low-cristobalite SiO₂(101) carrying 4.9 single (Q³) SiOH groups per 100 Å², reaction Ga-O-H* + InMe3 → Ga-O-InMe2* + CH4 (next cycle's ligand exchange; following O-H* + GaMe3 → O-GaMe2* + CH4 and then O-GaMe2* + H2O → O-GaMe(OH)* + CH4 and then O-GaMe(OH)* + H2O → O-Ga(OH)2* + CH4; the grafted Ga is bonded to one O and one OH of the surface), 1.63 nm² cell / r2SCAN+rVV10 (remark: this method missed its lab check on barriers; the reference surface relaxed to a lower form; the starting fragment isn't quite the equation's) / activation barrier (from the adsorbed state) 0.39 eV / transition-state energy (relative to the separated reactants) -0.68 eV / reverse barrier (from the adsorbed products) 1.23 eV